| formula | system | method | remark | result |
|---|---|---|---|---|
| dissociation of adsorbed H₂O into adsorbed OH and H on the O-covered, Al-terminated RuAl(100) surface (20.5 O nm⁻²) | 1.07 nm² cell | RPBE//rev-vdW-DF2 | not checked against measurements; the surface itself rearranges; an adsorbed state may be short-lived; the layer rearranges into a higher form than its reference, and a lower one may exist; the layer has a lower arrangement that the search missed; may include a further rebuilding of the surface | reaction energy at infinite separation of the adsorbed species -1.68 eV |
| splitting of CH₃CH* into CH₃* + CH* on the mixed aluminum/cobalt-terminated CoAl(110) surface | - | RPBE//rev-vdW-DF2 | not checked against measurements | reaction energy at infinite separation of the adsorbed species -0.06 eV |
| step in which adsorbed CHC and adsorbed O react to give adsorbed C2 and adsorbed OH on Ru(101̄5) | - | RPBE//rev-vdW-DF2 | not checked against measurements | reaction energy at infinite separation of the adsorbed species 0.39 eV |
| CHCHCC* → CHCC* + CH* on Cu(111) | - | optB88-vdW//rev-vdW-DF2 | not checked against measurements | reaction energy at infinite separation of the adsorbed species 1.63 eV |
| Si₀.₅Ge₀.₅(100)-(2×1), with one H on each dimer atom | etch step (*Si)2(*SiH)GeH + H(g) → (*Si)(*SiH)GeH2 + *Si• (H• breaking the Ge-Si back bond, from the Ge side), at a site where one Ge atom starts bonded to H at 1.54, Si at 2.40, Si at 2.41, Si at 2.44 Å, 1.22 nm² cell | rev-vdW-DF2//r2SCAN+rVV10 | not checked against measurements; one random arrangement of the alloy | reaction energy from the separated reactants to the product -0.98 eV |
| Al₂O₃ glass | reaction Al-O + H2O → Al-OH + H-O of one molecule with one Al-O bond, at one 1.79 Å bond picked as typical, with the attacked Al bonded to 4 O, and the leaving O to 3 Al at angles of 125° and 134° to the bond | r2SCAN+rVV10 | this method missed its lab check on reaction energies; a learned potential made the glass; other bonds change too; the search is unsure in glasses with a metal; the attacked bond doesn't fully break | energy of reaction from the separated gas molecule and glass, negative when energetically favored 0.42 eV |
| decomposition CH₃N* → CH₃* + N* over MnP-structured RhSi (011), Si termination, axes b < a < c | - | optB88-vdW//rev-vdW-DF2 | not checked against measurements | reaction energy at infinite separation of the adsorbed species -0.07 eV |
| the reaction WOCl* → WCl* + O* on Si-terminated tetragonal WSi2(112) | - | optB88-vdW//rev-vdW-DF2 | this method puts whole depositions too far uphill; the surface itself rearranges | reaction energy at infinite separation of the adsorbed species 0.03 eV |
| reaction Ti(CH3CH(CH2)CH3)(N(CH3)2)2Cl* + H* → Ti(N(CH3)2)2Cl* + CH3CH(CH3)CH3* on Al-terminated Al3Ti(110) | - | r2SCAN+rVV10//rev-vdW-DF2 | this method puts whole depositions too far uphill | reaction energy at infinite separation of the adsorbed species -0.96 eV |
| OH- and NH-terminated β-Si₃N₄(0001) (6.0 OH/nm², 6.0 NH/nm²) | reaction O-H* + MoCp2H2 → O-MoH2(C5H5)* + CpH (MoCp2H2 = bis(cyclopentadienyl)dihydridomolybdenum), 1.50 nm² cell | ωB97M-V//r2SCAN+rVV10 | not checked against measurements; the slab has a lower form | reaction energy with the products still adsorbed, referenced to the separated reactants 0.11 eV; energy of the separated products relative to the separated reactants 1.08 eV; ΔE_des (gaseous product) 0.96 eV |
| Re(0001) with 1.0×10¹⁴ Br/cm² on its terrace | etch step *ReBr2 + *Br → ReBr3(g) (the Re is an adatom, and takes Br from the terrace), 1.05 nm² cell | rev-vdW-DF2//r2SCAN+rVV10 | not checked against measurements; the initial surface has a lower form; the open-shell product is less sure | reaction energy to the separated products 6.72 eV |
| Si(100)-(2×1), with one OH and one H on each dimer, and every OH on the same side of the row | reaction O-H* + O-AlCl2* → (O)2AlCl* + HCl (later ligand exchange; following O-H* + AlCl3 → O-AlCl2* + HCl; the grafted Al is bonded to one O and one OH of the surface), 1.18 nm² cell | ωB97M-V//r2SCAN+rVV10 with a CCSD(T) cluster correction | not checked against measurements | reaction energy to the separated products 1.53 eV; ΔE_rxn (adsorbed products, before desorption) 1.05 eV; desorption energy of the volatile product 0.49 eV |
| surface dissociation step SiClF₂* + * → SiF₂* + Cl* on Co/Si-terminated CoSi₂(110) | - | r2SCAN+rVV10//rev-vdW-DF2 | not checked against measurements | reaction energy at infinite separation of the adsorbed species -0.04 eV |
| the reaction AlBrCl* → AlCl* + Br* on Al-terminated Al3Ta(110) | - | RPBE//rev-vdW-DF2 | this method puts whole depositions too far uphill | reaction energy at infinite separation of the adsorbed species 0.40 eV |
| surface dissociation step Ti(NH₂)F* + * → Ti(NH)F* + H* on N/Ti-terminated TiN(100) | - | optB88-vdW//rev-vdW-DF2 | this method puts whole depositions too far uphill | reaction energy at infinite separation of the adsorbed species 0.62 eV |
| the reaction AlCl3* + ScBr3* → AlBrCl3* + ScBr2* on Al/Sc-terminated Al3Sc(111) | - | RPBE//rev-vdW-DF2 | this method puts whole depositions too far uphill | reaction energy at infinite separation of the adsorbed species 1.17 eV |